We ran SOGGA on VNbSc2O7 (space group Cm) (remark: doubtful: the cell and its end members may not have kept one structure) and found that its energy of mixing from Sc2V2O7 and Sc2Nb2O7 in the C2/m structure is -17.15 meV/atom.